We ran LDA on CdSrBaF$_6$ (Imm2, #44) and found that its m$_e$* is 0.57 mₑ. We ran PBEsol on rhombohedral Na2ScO6I (R-3) and found that its m$_e$* is 0.73 mₑ. When Mg$_3$PbSe$_2$Te$_2$ (Amm2, #38) is calculated with AK13, the m$_e$* is 0.99 mₑ. We ran HSE06 on GaLuO$_3$ (R32, #155) and found that its m$_e$* is 0.33 mₑ. When Al$_2$AgAsSe$_2$ (I$\bar{4}$m2, #119) is calculated with r2SCAN+SOC, the m$_e$* is 0.18 mₑ. We ran PBEsol+D3(BJ) on Ga$_2$CdBa$_2$O$_6$ (C2/m, #12) and found that its m$_e$* is 0.34 mₑ. We ran TASK on TlNaSSe (I2$_1$2$_1$2$_1$, #24) and found that its m$_e$* is 0.50 mₑ. When Pb$_3$Cl$_3$I$_2$Br (R3, #146) is calculated with GLLB-SC, the m$_e$* is 0.49 mₑ. We ran GLLB-SC on Ca$_2$SrP$_2$ (P$\bar{3}$m1, #164) and found that its m$_e$* is 0.80 mₑ. We ran PBEsol on AlGaHgS$_3$Se (P1, #1) and found that its m$_e$* is 0.19 mₑ. When SrPb$_2$S$_3$ (P$\bar{3}$m1, #164) is calculated with TASK, the m$_e$* is 0.33 mₑ. When Bi$_2$Ca$_2$Sr (P$\bar{3}$m1, #164) is calculated with r2SCAN+SOC (remark: doubtful), the m$_e$* is 0.59 mₑ.